compound  system  method  remark  result
decomposition of surface-bound CH3CHCH2 to surface-bound CH2CHCH2 and H on Ir(211) with 3.7 coadsorbed O atoms per nm²  1.09 nm² cell  optB88-vdW//rev-vdW-DF2  the same calculation in rev-vdW-DF2 missed its lab check on clean surfaces' barriers; the barrier may be too high, as the path starts above the reactants' lowest state  activation energy (E_a) relative to the adsorbed reactant state 0.60 eV; E_a of the reverse step, with the products adsorbed apart as the reference 0.85 eV; E_TS(covered) − E_TS(clean), both relative to the gas phase 0.98 eV
the reaction CH* → C* + H* on Ru/Si-terminated CsCl-type RuSi(110)  -  rev-vdW-DF2  this method missed its lab check; the surface itself rearranges  activation energy (E_a) relative to the adsorbed reactant state 1.08 eV
reaction Ru(C6H6)(chd)* → Ru(cyclo[CCHCHCHCHCH])(chd)* + H* on Ru(0001) precovered with 1.3 C6H6 per nm²  1.59 nm² cell, chd: 1,3-cyclohexadiene  rev-vdW-DF2  this method missed its lab check on clean surfaces' barriers; the barrier may be too high, as the path starts above the reactants' lowest state  activation energy (E_a) relative to the adsorbed reactant state 0.62 eV; E_a of the reverse step, with the products adsorbed apart as the reference 3.07 eV
dissociation of adsorbed CH3C(O)2CHC(CH3)O into adsorbed acetylacetonate and adsorbed O on Cu(111)  acac: acetylacetonate  optB88-vdW//rev-vdW-DF2  the same calculation in rev-vdW-DF2 missed its lab check  activation energy (E_a) relative to the adsorbed reactant state 0.23 eV
surface reaction Al(CH3)2Cl2_ads → Al(CH3)Cl2_ads + CH3_ads on Al3Ta(110), Al termination  -  RPBE//rev-vdW-DF2  a lower path, on which other bonds change too, may exist  activation energy (E_a) relative to the adsorbed reactant state 1.01 eV
elementary step CH3N(CH2)CH2* → CH3NCH2* + CH2* on Al3Sc(111) with mixed Al/Sc termination  -  RPBE//rev-vdW-DF2  -  activation energy (E_a) relative to the adsorbed reactant state 1.35 eV
dissociation of adsorbed N2H4 into adsorbed NH2NH and H on NH-precovered Mo(110) (12.5 NH per nm²)  1.12 nm² cell  rev-vdW-DF2  this method missed its lab check on clean surfaces' barriers; the barrier may be too high, as the path starts above the reactants' lowest state  activation energy (E_a) relative to the adsorbed reactant state 0.99 eV; E_a of the reverse step, with the products adsorbed apart as the reference 1.52 eV; E_TS(covered) − E_TS(clean), both relative to the gas phase 1.41 eV
reaction EtCpH* → (EtCp)* + H* on Ni-terminated δ-Ni2Si(100) (axes b < a < c)  EtCpH: 1-ethylcyclopentadiene  optB88-vdW//rev-vdW-DF2  the same calculation in rev-vdW-DF2 missed its lab check  activation energy (E_a) relative to the adsorbed reactant state 0.91 eV; E_a,app (from the gas-phase reactant) -1.28 eV
bond-breaking step that turns adsorbed HN(CH3)2 into adsorbed CH3NHCH2 plus hydrogen adatom on Al/Co-terminated CoAl(110)  -  r²SCAN+rVV10//rev-vdW-DF2  the same calculation in rev-vdW-DF2 missed its lab check; the slab's lower magnetic state isn't used  activation energy (E_a) relative to the adsorbed reactant state 0.61 eV; E_a,app (from the gas-phase reactant) -0.68 eV
the reaction Mo((CH3)3CN)2(CH3NCH2)(N(CH3)2)* → Mo((CH3)3CN)2(N(CH3)2)* + CH3NCH2* on Si-terminated tetragonal MoSi2(112)  -  r²SCAN+rVV10//rev-vdW-DF2  the same calculation in rev-vdW-DF2 missed its lab check  activation energy (E_a) relative to the adsorbed reactant state 0.48 eV
bond-breaking step that turns adsorbed Ti(NH)Br2 into adsorbed TiNBr2 plus hydrogen adatom on N/Ti-terminated TiN(100)  -  optB88-vdW//rev-vdW-DF2  the same calculation in rev-vdW-DF2 missed its lab check  activation energy (E_a) relative to the adsorbed reactant state 1.29 eV
the reaction CH3Br* → CH3* + Br* on Si-terminated Mo3Si(110)  -  r²SCAN+rVV10//rev-vdW-DF2  the same calculation in rev-vdW-DF2 missed its lab check  activation energy (E_a) relative to the adsorbed reactant state 1.10 eV; E_a,app (from the gas-phase reactant) 0.46 eV
bond-breaking step that turns adsorbed AlHF into adsorbed AlH plus fluorine adatom on Al/Rh-terminated RhAl(110)  -  r²SCAN+rVV10//rev-vdW-DF2  the same calculation in rev-vdW-DF2 missed its lab check; a bond is so stretched that an adsorbate may be little more than its pieces  activation energy (E_a) relative to the adsorbed reactant state 1.67 eV
surface reaction CCCCC_ads → CCCC_ads + C_ads at the Co/Si-terminated (100) surface of CoSi  -  RPBE//rev-vdW-DF2  the saddle has no imaginary mode on a rigid slab; the barrier may be too low, as DFT didn't follow the whole path  activation energy (E_a) relative to the adsorbed reactant state 1.59 eV
reaction Ti(N(CH3)2)(Cp)* → Ti(N(CH3)2)* + (Cp)* on Si/Ti-terminated C54-TiSi2(131) (axes a < b < c)  -  r²SCAN+rVV10//rev-vdW-DF2  the same calculation in rev-vdW-DF2 missed its lab check; a much lower path may exist; the saddle is mainly another motion than the bond's breaking  activation energy (E_a) relative to the adsorbed reactant state 2.27 eV
splitting of chemisorbed SiH2OH into adsorbed SiHOH and a hydrogen adatom on Si-terminated WSi2(112) with the tetragonal structure  -  optB88-vdW//rev-vdW-DF2  the same calculation in rev-vdW-DF2 missed its lab check  activation energy (E_a) relative to the adsorbed reactant state 0.66 eV
dissociation of adsorbed RhH(PF3)2 into adsorbed Rh(PF3)2 and an adsorbed H atom on Si-terminated MnP-type RhSi(011) (axes b < a < c)  -  RPBE//rev-vdW-DF2  -  activation energy (E_a) relative to the adsorbed reactant state 0.38 eV
SiCl3F(ads) → SiCl3(ads) + F(ads) on Si-terminated CoSi2(111)  -  optB88-vdW//rev-vdW-DF2  the same calculation in rev-vdW-DF2 missed its lab check  activation energy (E_a) relative to the adsorbed reactant state 1.30 eV; E_a,app (from the gas-phase reactant) 0.80 eV
the reaction BN* → B* + N* on Si-terminated NbSi2(10-12)  -  optB88-vdW//rev-vdW-DF2  the same calculation in rev-vdW-DF2 missed its lab check; the surface itself rearranges  activation energy (E_a) relative to the adsorbed reactant state 0.91 eV
bond-breaking step that turns adsorbed CH3CH(CH2)CH3 into adsorbed CH3CH(CH)CH3 plus hydrogen adatom on Al/Ni-terminated NiAl(110)  -  optB88-vdW//rev-vdW-DF2  the same calculation in rev-vdW-DF2 missed its lab check  activation energy (E_a) relative to the adsorbed reactant state 0.83 eV
surface reaction CH2NH_ads → CH2_ads + NH_ads on NiSi2(111), Si termination  -  RPBE//rev-vdW-DF2  -  activation energy (E_a) relative to the adsorbed reactant state 1.61 eV; E_a,app (from the gas-phase reactant) 0.82 eV
the reaction MoO(NH)Cl4* → MoO(NH)Cl3* + Cl* on Mo/N-terminated β-Mo2N(001)  -  RPBE//rev-vdW-DF2  -  activation energy (E_a) relative to the adsorbed reactant state 0.09 eV
reaction Al(CH3)2Cl* → Al(CH3)2* + Cl* on Al-terminated θ-CuAl2(001) precovered with 15.7 Al per nm²  1.46 nm² cell  optB88-vdW//rev-vdW-DF2  the same calculation in rev-vdW-DF2 missed its lab check on clean surfaces' barriers; the surface itself rearranges  activation energy (E_a) relative to the adsorbed reactant state 0.28 eV; E_a of the reverse step, with the products adsorbed apart as the reference 0.14 eV; E_a,app (from the gas-phase reactant) -0.97 eV; E_TS(covered) − E_TS(clean), both relative to the gas phase 0.00 eV
Al(C2H5)F(ads) → Al(C2H5)(ads) + F(ads) on Al-terminated Al3Ti(110)  -  optB88-vdW//rev-vdW-DF2  the same calculation in rev-vdW-DF2 missed its lab check  activation energy (E_a) relative to the adsorbed reactant state 0.52 eV